monoclinic Ba₂V₃O₉ (P2₁) by r²SCAN+U → bulk modulus 54 GPa
tetragonal BaNiRhAs₂ (I-4m2) by DFT-r2SCAN → bulk modulus 70 GPa
hexagonal TmPt₂B (P6₂22) by DFT-r2SCAN → bulk modulus 180 GPa
orthorhombic SrFe₃(PO₄)₃ (Imma) by r²SCAN+U → bulk modulus 116 GPa
Ni3OF5 (Amm2) by r²SCAN+U → bulk modulus 123 GPa
hexagonal HoAuIn (P-62m) by DFT-r2SCAN → bulk modulus 96 GPa
tetragonal Ba₂RuZnN (P4/mmm) by r²SCAN+rVV10 → bulk modulus 62 GPa
monoclinic Nb₄CoRu₅ (C2/m) by DFT-r2SCAN → bulk modulus 243 GPa
hexagonal Y₅Bi₃S (P6₃/mcm) by r²SCAN+rVV10 → bulk modulus 72 GPa
tetragonal ScTiPd₄Al₂ (P4/mmm) by DFT-r2SCAN → bulk modulus 155 GPa
hexagonal LaYSc₆ (P-6m2) by DFT-r2SCAN → bulk modulus 47 GPa
rhombohedral Ba₂Mg₃Ga (R-3m) by DFT-r2SCAN → bulk modulus 26 GPa
tetragonal Ca₂Pt₃ZnSi₄ (P-4m2) by DFT-r2SCAN → bulk modulus 126 GPa
cubic Ba₈Ga₇ (P2₁3) by DFT-r2SCAN → bulk modulus 23 GPa
monoclinic AuS (C2/m) by r²SCAN+rVV10 → bulk modulus 34 GPa
rhombohedral Sc₄IrZn₂Ga (R-3m) by DFT-r2SCAN → bulk modulus 103 GPa
triclinic VO₂F (P1) by DFT-r2SCAN → bulk modulus 28 GPa
orthorhombic BaCeS₃ (Pnma) by r²SCAN+rVV10 → bulk modulus 60 GPa
CaZnIn (P63/mmc) by DFT-r2SCAN → bulk modulus 46 GPa
Li5TaO5 (C2/m) by DFT-r2SCAN → bulk modulus 110 GPa
tetragonal TiRh₆Al (P4/mmm) by DFT-r2SCAN → bulk modulus 247 GPa
triclinic Y₃AuS₆ (P-1) by DFT-r2SCAN → bulk modulus 72 GPa
monoclinic Ag₄AuIn (C2/m) by DFT-r2SCAN → bulk modulus 104 GPa
monoclinic Cs₃In₃(PO₄)₄ (C2/c) by DFT-r2SCAN → bulk modulus 59 GPa
orthorhombic Ni₂FeO₂(BO₃) (Pbam) by r²SCAN+U → bulk modulus 191 GPa
CaNi3AlB (P6/mmm) by DFT-r2SCAN → bulk modulus 136 GPa
CuGaSn (R-3m) by DFT-r2SCAN → bulk modulus 79 GPa
monoclinic Sr₈Cr₃N₈ (C2/m) by DFT-r2SCAN → bulk modulus 63 GPa
tetragonal La₂YSi₂ (P4/mbm) by DFT-r2SCAN → bulk modulus 67 GPa
tetragonal SrMgPdSn₂ (P4/nmm) by DFT-r2SCAN → bulk modulus 59 GPa
cubic SrCaAuAs (F-43m) by r²SCAN+rVV10 → bulk modulus 53 GPa
PbZrO3 (Pnma) by DFT-r2SCAN → bulk modulus 164 GPa; vs measured: PbZrO3 (orthorhombic (I), Pbam): bulk modulus 154 GPa (Birch-Murnaghan fit with K' fixed at 4, high-pressure X-ray diffraction)